Formula & Symmetry & Case & Functional & Remark & Result \\
\hline
kesterite Cu2ZnSnSe4 & I-4 & As substituting for Sn, 1 in 5 & MS1 & doubtful: the moment doesn't fit the electron count, so bands are partly filled on this k-mesh & M$_{tot}$ per cell 0.853 μB; maximum site-projected spin moment 0.088 μB \\
LiZnPO$_{4}$ & I$\bar{4}$ & Ge substitutional on P, 1 in 5 & GGA-PBEsol & - & M$_{tot}$ per cell 1 μB; maximum site-projected spin moment 0.147 μB \\
Ag$_{2}$CdGeS$_{4}$ & Pmn2$_{1}$ & W substitutional on Ag, 1 in 8 & DFT-LDA & - & M$_{tot}$ per cell 0.925 μB; maximum site-projected spin moment 0.503 μB \\
ZnWO$_{4}$ & P2/c & Co substitutional on Zn, 1 in 8 & GGA-PBEsol & - & M$_{tot}$ per cell 3 μB; maximum site-projected spin moment 2.475 μB \\
TiCoPtAl & R3m & Nb substitutional on Ti, 1 in 8 & r²SCAN & doubtful: the moment doesn't fit the electron count, so bands are partly filled on this k-mesh & M$_{tot}$ per cell 0.772 μB; maximum site-projected spin moment 1.689 μB \\
Ba$_{3}$InSe$_{4}$Br & Fmmm & Sb substitutional on Se, 1 in 16 & GGA-PBEsol & - & M$_{tot}$ per cell 1 μB; maximum site-projected spin moment 0.250 μB \\
Y3RuO7 & C2221 & Rh substituting for Ru, 1 in 4 & r²SCAN & not the ground state; doubtful & M$_{tot}$ per cell 9 μB \\
PdGeS$_{2}$Se & C2/m & P substitutional on S (2-fold site), 1 in 12 & GGA-PBEsol & - & M$_{tot}$ per cell 1 μB; maximum site-projected spin moment 0.728 μB \\
MgPtO$_{3}$ & R3c & In substitutional on Mg, 1 in 8 & GGA-PBEsol & doubtful & M$_{tot}$ per cell 0.354 μB; maximum site-projected spin moment 0.033 μB \\
Sr$_{5}$Ca$_{3}$Si$_{4}$ & Pm & neutral Sr vacancy (site 1 of 5), 24-atom cell & DFT-LDA & doubtful: the moment doesn't fit the electron count, so bands are partly filled on this k-mesh & M$_{tot}$ per cell 1.317 μB; maximum site-projected spin moment 0.267 μB \\
InCrBF$_{6}$ & P1 & O substitutional on F (site 4 of 6), 16.7% O & OFR2 & - & M$_{tot}$ per cell 3 μB; maximum site-projected spin moment 2.982 μB \\
Sr2TiO3F2 & P4/nmm & V substituting for Ti, 12.5% V & GGA-PBEsol & - & M$_{tot}$ per cell 1 μB; maximum site-projected spin moment 0.644 μB \\
rock-salt SrO & Fm$\bar{3}$m & Lu substitutional on Sr, 1 in 16 & GGA-PBEsol & doubtful: the moment doesn't fit the electron count, so bands are partly filled on this k-mesh & M$_{tot}$ per cell 0.777 μB; maximum site-projected spin moment 0.028 μB \\
CsRbAg$_{2}$HfSe$_{4}$ & P2 & Ta substitutional on Hf, 1 in 4 & r²SCAN & - & M$_{tot}$ per cell 1 μB; maximum site-projected spin moment 0.526 μB \\
SnGe$_{3}$Si$_{2}$N$_{8}$ & R$\bar{3}$m & neutral Si vacancy, 56-atom cell & r²SCAN & doubtful: the moment doesn't fit the electron count, so bands are partly filled on this k-mesh & M$_{tot}$ per cell 3.863 μB; maximum site-projected spin moment 0.564 μB \\
LiLa2FeO6 & R-3 & Sc substituting for Fe, 1 in 4 & vdW-DF-cx & not the ground state & M$_{tot}$ per cell 7.092 μB; maximum site-projected spin moment 2.299 μB \\
YGe$_{2}$NbO$_{8}$ & I$\bar{4}$m2 & Sb substitutional on Ge (site 1 of 2), 1 in 6 & WC & doubtful & M$_{tot}$ per cell 0.108 μB; maximum site-projected spin moment 0.026 μB \\
fcc Fe & Fm$\bar{3}$m & Ge substitutional, 1 in 27 & AM05 & doubtful & M$_{tot}$ per cell 65.96 μB \\
Pt$_{3}$Cu$_{5}$ & R$\bar{3}$m & Co substitutional on Pt, 1 in 12 & r²SCAN & doubtful & M$_{tot}$ per cell 2.056 μB \\
β-InSe & P63/mmc & Ti substituting for In, 1 in 16 & DFT-LDA & doubtful: the moment doesn't fit the electron count, so bands are partly filled on this k-mesh & M$_{tot}$ per cell 0.875 μB; maximum site-projected spin moment 0.769 μB \\
Y$_{2}$ScAlN$_{4}$ & I$\bar{4}$ & O substitutional on N, 6.25% O & DFT-LDA & doubtful & M$_{tot}$ per cell 0.116 μB; maximum site-projected spin moment 0.004 μB \\
FeCl4 & Cmmm & neutral Fe vacancy, 40-atom cell & r2SCAN+rVV10 & - & M$_{tot}$ per cell 8.001 μB; maximum site-projected spin moment 3.425 μB \\
Al6N5As & R3 & Ge substituting for As, 1 in 4 & GGA-PBEsol & - & M$_{tot}$ per cell 1 μB; maximum site-projected spin moment 0.195 μB \\
Rb$_{2}$LiVBr$_{6}$ & P$\bar{3}$m1 & neutral Li self-interstitial, 30-atom cell & HSE & - & M$_{tot}$ per cell 7 μB; maximum site-projected spin moment 2.317 μB \\